r²SCAN predicts that an O atom (bonded to 4 In; to 3 In without the defect; 3.19 Å from the defect) at interstitial H (charge -1; as a hydroxyl; nearest metals Ga at 2.4 Å, In at 2.5 Å, In at 2.7 Å, In at 2.9 Å and In at 3.1 Å) in amorphous InGaZnO4 (remark: such values missed their lab check; a learned potential made the glass; metals trap two of the electrons, and in HSE06 such forms are almost never as stable as charge +1; includes a lasting rearrangement of the glass) has an oxygen-17 quadrupolar coupling C_Q of 3.81 MHz and an electric-field-gradient (EFG) asymmetry η of 0.18.
PBEsol ΔSCF on r²SCAN+rVV10 geometries predicts that a Cl atom (in CH3AlCl; bonded to Al; accepting an H bond from O) of reacted AlMe2Cl (split into CH3AlCl (on O) and CH3 (on Si)) on dehydrated a-SiO2 surface carrying free OH groups (1.4 per nm²) alongside strained, exposed Si atoms (areal coverage of 0.69 per square nanometer) (remark: not checked against measurements; one small patch, and a learned potential made the glass; the surface is metastable, as it has a lower form; other products may be lower) has a core-level Cl 2p3/2 binding-energy shift (relative to Cl bonded to Al in gaseous AlMe2Cl) of 0.21 eV.
rev-vdW-DF2 gives the dissociation of adsorbed CH2N into adsorbed HCN and H on Ru(0001) a transition-state C–H bond length for the bond being broken of 1.48 Å, a magnitude of the imaginary vibrational wavenumber at the saddle point, slab kept rigid of 749 cm-1, a q_Bader(ads) at the TS of -0.69 e and an E_ZPE(TS) − E_ZPE(IS) of -0.17 eV.